First-principles data

Crystal; Space group; Case; Theory; Remark; Result
AlLiSi2O6; C222; Ge substitutional on Al, 1/4 substitution; MS1; -; "net μ_spin per cell 1 μ_B; largest atomic spin magnetic moment 0.315 μ_B"
Ti4RhCo; P4/mmm; neutral Rh vacancy, 24-atom cell; r2SCAN; doubtful; net μ_spin per cell 1.641 μ_B
Li2HfCl6; -; S substituting for Cl in a sheet, 1 in 24; PBEsol; -; "net μ_spin per cell 1 μ_B; largest atomic spin magnetic moment 0.599 μ_B"
SiSSe; P-1; As substitutional on S, 1/12 substitution; r2SCAN+D3(BJ); -; "net μ_spin per cell 1 μ_B; largest atomic spin magnetic moment 0.387 μ_B"
CeBaN2; P63/mmc; neutral native N interstitial, 32 atoms/cell; PBEsol; -; "net μ_spin per cell 1 μ_B; largest atomic spin magnetic moment 0.090 μ_B"
InAgMg2Se4; I-42m; Au substitutional on Mg, 6.25% Au-doped; r2SCAN; -; "net μ_spin per cell 1 μ_B; largest atomic spin magnetic moment 0.221 μ_B"
ilmenite-type magnesium metasilicate; -; Au substitutional on Si, 12.5% Au-doped; r2SCAN; -; "net μ_spin per cell 1 μ_B; largest atomic spin magnetic moment 0.377 μ_B"
ordered In0.8Al0.2N; Cm; neutral In vacancy (site 2 of 4), 30 atoms/cell; r2SCAN; -; "net μ_spin per cell 3 μ_B; largest atomic spin magnetic moment 0.704 μ_B"